Computed values

formula  space group  functional  remark  energy difference ΔE with respect to the zincblende phase [meV per atom]
ordered Si<sub>0.5</sub>Ge<sub>0.5</sub>  P-6m2  r2SCAN meta-GGA  -  10.42
wurtzite BP  -  WC  -  10.21
wurtzite GaAs  P6<sub>3</sub>mc  DFT-LDA  doubtful: it includes the strain energy of another functional's geometry  11.96
InP  P-6m2  PET-OMAD-S (machine-learned potential)  -  340.5